First-principles data

PBE0 predicts that Sr at the Cs position (Sr(Cs)) in Cs2NaInH6 in Fm-3m (1 in 8) has a calculated maximum bandgap in the neighbourhood of the Fermi energy of 1.737 eV and a largest atomic spin magnetic moment of 0.076 μB.
r²SCAN+D3(BJ) gives a freestanding sheet of Bi5SbS3Te6 in Cm (2 layers) a directionally averaged hole effective mass (harmonic mean) of 0.832 m_0.
HSE06 hybrid DFT gives CoPdNi4 in Cmmm (remark: doubtful: the cell isn't fully relaxed) a magnetization M of 0.99 μB/atom.
SCAN predicts that a neutral Te vacancy in Sn2S3Te in P3m1 (24-atom cell) has a density of states within about 0.4 eV of the Fermi energy of 0.271 states/eV per atom.
DFT-LDA predicts that Na4OBr2 in I4/mmm has a ΔHf of -1.66 eV atom⁻¹.
r2SCAN meta-GGA gives the (010) surface of Ga3Al2N2Sb3 in Cm (7.7 Å film) a CBM depth below vacuum of 3.74 eV.
rev-vdW-DF2 gives the (10-10) surface of Au3CuIn2Sn6 in P-3m1 (11.4 Å film) (remark: doubtful: it includes the strain energy of another functional's geometry) a surface formation energy of 0.61 J/m^2.
DFT (PBEsol) gives RbSeS2 in P1 a me* of 0.79 m_0.
r²SCAN+SOC predicts that the (100) surface of Pd4Au4Ag in I4/mmm (16.9 Å film) has a calculated bandgap of 0.00 eV.
r2SCAN meta-GGA predicts that Se substituting for O (site 3 of 5) in BaTiO3 in C2221 (1 in 18) has a lattice parameter a of 5.909 Å, a lattice constant b of 10.04 Å, a length of lattice vector c of 14.44 Å, an average distance from the dopant site to its 2 nearest neighbors of 2.586 Å and a relative variation of the volume per atom of 7.206 %.
r2SCAN meta-GGA gives F substituting for S (site 1 of 2) in TaS2 in R-3m (1 in 16) a density of states within about 0.4 eV of the Fermi energy of 0.450 states/eV per atom.
PBEsol+SOC gives the (100) surface of YbMn2Ge2 in I4/mmm (5.8 Å film) an E_vac − EF of 3.87 eV.